Simulation summary

Q: What does r2SCAN give for H at an interstitial site in amorphous In-Sn-Zn oxide (In:Sn:Zn = 3:1:2 at. ratio) (145-atom supercell, sample 2, EF at the CBM, referenced to ½H2) (remark: a learned potential made the glass; the activation energy is too high, to judge by measurements on In-Ga-Zn oxides)?
A: The lowest formation energy plus long-range migration barrier (charge +1) is -0.44 eV.

Q: What does HSE06 give for interstitial H in amorphous In-Ge oxide (In:Ge = 5:1) (155-atom sample no. 4, Fermi level at the conduction band minimum, against ½H2) (remark: a learned potential made the glass; the activation energy is too high, to judge by measurements on In-Ga-Zn oxides)?
A: The lowest formation energy plus long-range migration barrier (charge +1) is -0.21 eV.

Q: What does HSE06 (relaxed in HSE06) give for amorphous Ga2O3 with an O vacancy (180-atom supercell, sample 1, EF at the CBM, referenced to ½O2) (remark: a learned potential made the glass; not checked against measurements)?
A: The lowest formation energy plus long-range migration barrier (charge +2) is 5.70 eV.

Q: What does HSE06 (relaxed in HSE06) give for interstitial H in amorphous In-Si-Zn oxide (In:Si:Zn = 3:1:2) (145-atom sample no. 5, Fermi level at the conduction band minimum, against ½H2) (remark: a learned potential made the glass; the activation energy is too high, to judge by measurements on In-Ga-Zn oxides; the highest saddle's energy is only estimated)?
A: The lowest formation energy plus long-range migration barrier (charge +1) is 0.20 eV.

Task: estimate the HSE06 (relaxed in HSE06) result for hydrogen interstitial defect in a-In-Ga-O, In/Ga = 1/1 (180-atom supercell, sample 4, EF at the CBM, referenced to ½H2) (remark: a learned potential made the glass; the activation energy is too high, to judge by measurements).
Answer: lowest formation energy plus long-range migration barrier (charge +1) 0.26 eV

Task: estimate the r2SCAN result for H at an interstitial site in amorphous In-Ga-Zn oxide (In:Ga:Zn = 3:1:2 at. ratio) (sample average, EF set to the CBM, μ = ½E(H2)) (remark: a learned potential made the glass; the activation energy is too high, to judge by measurements).
Answer: lowest formation energy plus long-range migration barrier (charge +1) -0.23 eV

Task: estimate the HSE06 result for interstitial H in a-InGaZnO4 at a reduced density of 5.53 g/cm³ (168-atom supercell, sample 5, EF at the CBM, referenced to ½H2) (remark: a learned potential made the glass; the activation energy is too high, to judge by measurements).
Answer: lowest formation energy plus long-range migration barrier (charge +1) 0.20 eV

Task: estimate the HISS result for H at an interstitial site in amorphous In-Ga-Zn oxide (In:Ga:Zn = 3:1:1 at. ratio) (sample average, EF set to the CBM, μ = ½E(H2)) (remark: a learned potential made the glass; the activation energy is too high, to judge by measurements).
Answer: lowest formation energy plus long-range migration barrier (charge +1) 0.33 eV

Q: What does HSE06 give for hydrogen interstitial defect in a-In-Ti-O, In/Ti = 5/1 (155-atom supercell, sample 4, EF at the CBM, referenced to ½H2) (remark: a learned potential made the glass; the activation energy is too high, to judge by measurements on In-Ga-Zn oxides)?
A: The lowest formation energy plus long-range migration barrier (charge +1) is 0.33 eV.

Task: estimate the HISS result for H at an interstitial site in amorphous In-Ga-Zn oxide (In:Ga:Zn = 5:1:3 at. ratio) (168-atom supercell, sample 4, EF at the CBM, referenced to ½H2) (remark: a learned potential made the glass; the activation energy is too high, to judge by measurements).
Answer: lowest formation energy plus long-range migration barrier (charge +1) 0.19 eV

Q: What does r2SCAN give for H at an interstitial site in amorphous In-Ga-Zn oxide (In:Ga:Zn = 1:2:1 at. ratio) (171-atom supercell, sample 1, EF at the CBM, referenced to ½H2) (remark: a learned potential made the glass; the activation energy is too high, to judge by measurements)?
A: The lowest formation energy plus long-range migration barrier (charge +1) is 0.31 eV.

Task: estimate the DD-PBE0 result for H at an interstitial site in amorphous In-Sn-Zn oxide (In:Sn:Zn = 4:1:1 at. ratio) (150-atom supercell, sample 5, EF at the CBM, referenced to ½H2) (remark: a learned potential made the glass; the activation energy is too high, to judge by measurements on In-Ga-Zn oxides).
Answer: lowest formation energy plus long-range migration barrier (charge +1) 0.02 eV

Task: estimate the r2SCAN result for H at an interstitial site in amorphous In-Ga-Zn oxide (In:Ga:Zn = 5:1:6 at. ratio) (162-atom supercell, sample 2, EF at the CBM, referenced to ½H2) (remark: a learned potential made the glass; the activation energy is too high, to judge by measurements).
Answer: lowest formation energy plus long-range migration barrier (charge +1) -0.38 eV

Task: estimate the DD-PBE0 result for hydrogen interstitial defect in a-In-Zn-O, In/Zn = 1/1 (sample average, EF set to the CBM, μ = ½E(H2)) (remark: a learned potential made the glass; the activation energy is too high, to judge by measurements).
Answer: lowest formation energy plus long-range migration barrier (charge +1) 0.15 eV

Task: estimate the r2SCAN result for H at an interstitial site in amorphous In-Ga-Mg oxide (In:Ga:Mg = 1:1:1 at. ratio) (sample average, EF set to the CBM, μ = ½E(H2)) (remark: a learned potential made the glass; the activation energy is too high, to judge by measurements on In-Ga-Zn oxides).
Answer: lowest formation energy plus long-range migration barrier (charge +1) 0.56 eV

Task: estimate the HSE06 result for hydrogen interstitial (H_i) in amorphous SnO2 (156-atom supercell, sample 1, EF at the CBM, referenced to ½H2) (remark: a learned potential made the glass; the activation energy is too high, to judge by measurements on In-Ga-Zn oxides).
Answer: lowest formation energy plus long-range migration barrier (charge +1) -0.46 eV

Task: estimate the HISS result for H at an interstitial site in amorphous In-Hf-Zn oxide (In:Hf:Zn = 3:1:2 at. ratio) (145-atom supercell, sample 2, EF at the CBM, referenced to ½H2) (remark: a learned potential made the glass; the activation energy is too high, to judge by measurements on In-Ga-Zn oxides).
Answer: lowest formation energy plus long-range migration barrier (charge +1) 0.78 eV